formula, system, theory, remark, result
freestanding (001)-oriented antipolar Pbca HfO2 thin film with a thickness of 6 cation layers, "10.0 × 5.2 × 5.0 Å cell setting, bare surfaces, 2 Hf replaced by Gd in the topmost cation layer and 1 O removed from the slab per 52 Å² cell", r2SCAN on r2SCAN+rVV10 geometries, not checked against measurements, ΔE_sol (host + bixbyite Gd2O3 → doped host + monoclinic HfO2) -0.287 eV per Gd; E_vac offset change vs. undoped film (dopant-side face − far face) -1.78 eV
M-phase (P21/c) Hf0.5Zr0.5O2 (-111) film with 6 layers of metal ions and vacuum on both sides, "Hf and Zr in alternate planes, with 2 H2O taken up on each face, doped with 2 Gd for Hf and 1 O vacancy per 44 Å² cell, dopants in the second cation layer at the face with the higher vacuum level before doping", r2SCAN on r2SCAN+rVV10 geometries, not checked against measurements, ΔE_sol (host + bixbyite Gd2O3 → doped host + monoclinic HfO2) 0.500 eV per Gd
M-phase (P21/c) ZrO2 (-111) film with 6 layers of metal ions and vacuum on both sides, "each face with 2 H2O taken up, 2 Gd-for-Zr substitution plus 1 O vacancy per 44 Å² cell, subsurface dopants in the second cation layer", one-shot HSE06 on r2SCAN+rVV10 orbitals and geometries, not checked against measurements, ΔE_sol (host + bixbyite Gd2O3 → doped host + monoclinic ZrO2) 0.424 eV per Gd